Calculated properties

Q: What does HSE06 give for NiPtTe10 (space group C2/m)?
A: The density of states within about 0.4 eV of the Fermi energy is 0.290 states/eV per atom and the frequency of the highest optical mode at Γ in the computed cell is 229.7 cm^-1.

Q: What does PBEsol give for Ag3AlB8 (space group P6/mmm)?
A: The density of states within about 0.4 eV of the Fermi energy is 0.231 states/eV per atom.